Calculated properties

| crystal | case | functional | remark | result |
|---|---|---|---|---|
| fluorinated α-Al2O3(0001), with 15.3 bridging F per nm² | recoil ejection of AlF from the surface, kick along the outward normal to the group AlF as a whole with ligands that it shared with its neighbours, which has 3 Al-O, 2 Al-F and 1 F-Al bonds to the surface and whose Al lies 0.84 Å below the highest atom, 1.37 nm² cell at 0 K, one trajectory after a recoil of 7.416 eV | r2SCAN molecular dynamics | may be off, as the trajectory didn't conserve energy well | z(154.67 fs) − z(0) for AlF 3.51 Å |
| amorphous 1:3:6 indium-gallium-zinc oxide | O atom (neighbours Ga at 1.83 Å (which has 4 O), Zn at 1.95 Å (4 O), Zn at 1.95 Å (4 O)), sample 3, generated by quenching, no defect introduced, smeared by 1 eV, energy axis anchored to the peak position measured for ZnO | r2SCAN with half a core hole | not checked against measurements; a learned potential made the glass | maximum cross-section σ_max of the 1st of 2 O K-edge absorption peaks 1.30 Mb; maximum cross-section σ_max of O K-edge absorption peak 2 of 2 0.58 Mb |
| polar orthorhombic ZrO2 (space group 29) with cation-site Mg at 3.12% and compensating O vacancies on 1.56% of the O sublattice | (001)-oriented film at +2% epitaxial strain, biaxial, one Zr31MgO63 special quasirandom structure, uniform switching through the t-phase | LDA | not checked against measurements; the band's highest image may be no saddle; the tetragonal structure is no minimum here, so the path may pass by others | polarization reversal barrier 33.0 meV per formula unit |
| gas-phase reaction Bi(OEt)3 → Bi(OEt)2 + OEt | - | a collision-limit estimate on ωB97M-V//PBE0-D3(BJ) | not checked against measurements | maximum possible log10 k∞ at 200 °C, k∞ in s⁻¹ -9.6; maximum possible log10 k∞ at 300 °C, k∞ in s⁻¹ -4.5; maximum possible log10 k∞ at 400 °C, k∞ in s⁻¹ -0.9 |
| amorphous SiO2 with 4.1 OH per nm² | C atom (in a molecule with no bond to the surface; bonded to 3 H and O) of intact adsorbed MeOH, coverage 0.69 per nm² | r2SCAN+rVV10 | one small patch, and a learned potential made the glass; the surface is metastable, as it has a lower form | d_C-H 1.09 Å; d_C-O 1.43 Å; vertical distance above the highest heavy atom of the adsorbate-free surface -0.5 Å |
| amorphous 3:1:2 indium-gallium-zinc oxide | O atom (neighbours Zn at 1.90 Å (which has 4 O), In at 2.15 Å (5 O), In at 2.17 Å (6 O), In at 2.35 Å (6 O)), sample 3, generated by quenching, no defect introduced, smeared by 1 eV, energy axis anchored to the peak position measured for ZnO | LAK with a full core hole on r2SCAN geometries | such values missed their lab check; a learned potential made the glass | E_onset (O K-edge, σ = 0.25 Mb) 532.01 eV; center of mass of the O K-edge XAS spectrum between 528 and 548 eV 538.14 eV; O K-edge XAS peak position (1st of 2 peaks) 533.6 eV; energy position of oxygen K-edge XANES peak 2 of 2 537.6 eV |
| polar orthorhombic Hf0.5Zr0.5O2 (space group 29) with cation-site Sc at 6.25% and compensating O vacancies on 1.56% of the O sublattice | zero external stress, one special quasi-random Hf15Zr15Sc2O63 cell, domain-wall-free switching with interchange of the spacer and polar layers | r2SCAN+rVV10 | this method missed its lab check; another path to the same state is lower; real films switch at far lower fields | intrinsic coercive field from the maximum slope of the switching path, forward 17.7 MV/cm; homogeneous-switching coercive field from the path's steepest slope, backward 15.5 MV/cm |
| amorphous 1:1:2 indium-gallium-zinc oxide | O atom (bonded to 2 In and 2 Zn; 3.24 Å from the defect) at interstitial H (charge +1; as a hydroxyl; nearest metals Zn at 2.3 Å, Zn at 2.5 Å, Ga at 2.5 Å, In at 2.9 Å and Ga at 3.0 Å) | HSE06 on r2SCAN geometries | such values missed their lab check; a learned potential made the glass; the sign means little, as η is near 1 | C_Q(¹⁷O) -1.84 MHz |